DFT results

Task: estimate the r2SCAN+U result for CdMn3Si2O8 (Pmn21).
Answer: bulk modulus 126 GPa

Task: estimate the r2SCAN+rVV10 result for AgAu2In3O6 (No. 12).
Answer: formation energy -1.2 eV per atom

Task: estimate the DFT-PBEsol result for CaSnAs (No. 129).
Answer: formation energy -0.8 eV per atom

Task: estimate the DFT-r2SCAN result for Cu2In2Se3S (No. 5).
Answer: density 5.49 g/cm³, energy above competing phases 2 meV/atom and cohesive energy 3.47 eV/atom

Q: What does DFT-r2SCAN give for the (0001) surface of MgSbTe3 (R3m)?
A: The surface energy is 0.0 J/m².

Task: estimate the r2SCAN+rVV10 result for Y4GeSe8 (No. 216).
Answer: volume 28 Å³ per atom

Q: What does r2SCAN+rVV10 give for Tl2CdZnF6 (No. 13)?
A: The magnetic moment is 0.0 μB per atom.

Task: estimate the DFT-PBEsol result for SrCu6HgIn6O14 (No. 148).
Answer: bulk modulus 122 GPa

Q: What does DFT-r2SCAN give for Ce2Ta2C3(0001) surface (No. 166)?
A: The surface energy is 0.7 J/m².

Q: What does r2SCANh give for Sr2SnO4 (No. 64)?
A: The magnetic moment is 0.0 μB per atom.

Q: What does DFT-r2SCAN give for Ca2Sn3GeP4 (C2/m)?
A: The shear modulus is 36 GPa and the Young's modulus is 87 GPa.

Q: What does DFT-r2SCAN give for IrPt6CuSi4 (No. 215)?
A: The volume is 15 Å³ per atom.